{"compound": "amorphous InGaZnO4 with a low mass density of 5.24 g cm⁻³", "system": "O atom (bonded to 1 Ga and 2 Zn; 3.12 Å from the defect) at an O vacancy holding one H (charge -1; as H on metal; the missing O was bonded to 1 In and 2 Zn; nearest metals Zn at 1.9 Å, In at 2.4 Å, Zn at 2.8 Å, Ga at 3.2 Å and Ga at 3.4 Å)", "method": "r2SCAN meta-GGA", "remark": "not checked against measurements; a learned potential made the glass; metals trap two of the electrons, and in HSE06 such forms are almost never as stable as charge +1; without the cell's charged background, about 0.2 eV higher per unit of positive charge; with the core hole its sign may differ", "initial-state O 1s core-level binding energy shift relative to the O average in the defect-free film [eV]": 0.57, "initial-state O 1s core-level binding energy shift relative to the same atom in the defect-free structure [eV]": 0.52}